A Ga atom (bonded to 4 O at 1.77 to 1.94 Å) in a-InGaZnO$_4$ obtained at a quenching rate of 3 K ps⁻¹ (quenched structure 7, no defects) was studied in r2SCAN (remark: such values missed their lab check; a learned potential made the glass), where its ⁷¹Ga quadrupole coupling constant (C_Q) equals 27.0 MHz and its EFG tensor asymmetry equals 0.63.

Within HSE06 on r2SCAN geometries, a Ga atom (bonded to 5 O; 2.80 Å from the defect) at interstitial H (charge -1; as H on metal; nearest metals Ga at 1.6 Å, Ga at 2.1 Å, Ga at 2.8 Å, Ga at 2.8 Å and Ga at 3.5 Å) in a-Ga$_2$O$_3$ (remark: such values missed their lab check; a learned potential made the glass; usually not the lowest form at this charge) is found to have a ⁷¹Ga quadrupole coupling constant (C_Q) of -16.8 MHz.

A Ga atom (neighbours O at 1.87, 1.87 and 1.89 Å; H at 1.54 Å; nearest metal In at 3.00 Å; 1.54 Å from the defect) at interstitial H (charge -1; as H on metal; nearest metals Ga at 1.5 Å, In at 2.3 Å, In at 2.9 Å, In at 3.1 Å and In at 3.3 Å) in amorphous mixed oxide of indium, gallium and zinc in the atomic proportions 2:1:1 was studied in LAK on r2SCAN geometries (remark: such values missed their lab check; a learned potential made the glass; usually not the lowest form at this charge; includes a lasting rearrangement of the glass; the sign means little, as η is near 1), where its ⁷¹Ga quadrupole coupling constant (C_Q) equals 29.0 MHz and its EFG tensor asymmetry equals 0.97.

A Ga atom (bonded to 6 O; 3.35 Å from the defect) at interstitial H (charge -1; as H on metal; nearest metals In at 1.8 Å, In at 2.1 Å, Ga at 2.9 Å, In at 3.0 Å and Ga at 3.4 Å) in amorphous mixed oxide of indium, gallium and zinc in the atomic proportions 2:3:1 was studied in LAK on r2SCAN geometries (remark: such values missed their lab check; a learned potential made the glass; usually not the lowest form at this charge), where its ⁷¹Ga quadrupole coupling constant (C_Q) equals 9.5 MHz.

A Ga atom (bonded to 5 O; 3.71 Å from the defect) at an O vacancy holding two H (charge 0; as two H on metals; the missing O was bonded to 3 Ga; nearest metals Ga at 2.0 Å, Ga at 2.0 Å, Ga at 2.5 Å, Ga at 3.2 Å and Ga at 3.6 Å) in amorphous InGaO_x (In/Ga = 1/5) was studied in HSE06 on r2SCAN geometries (remark: such values missed their lab check; a learned potential made the glass), where its ⁷¹Ga quadrupole coupling constant (C_Q) equals -22.9 MHz.

A Ga atom (bonded to 5 O; 2.52 Å from the defect) at interstitial H (charge -1; as a hydroxyl; nearest metals Ga at 2.3 Å, In at 2.4 Å, In at 2.4 Å, Zn at 2.5 Å and Ga at 2.5 Å) in amorphous mixed oxide of indium, gallium and zinc in the atomic proportions 2:2:1 was studied in r2SCAN (remark: such values missed their lab check; a learned potential made the glass; it may ionize in a larger cell; metals trap two of the electrons, and in HSE06 such forms are almost never as stable as charge +1), where its ⁷¹Ga quadrupole coupling constant (C_Q) equals 7.3 MHz and its EFG tensor asymmetry equals 0.21.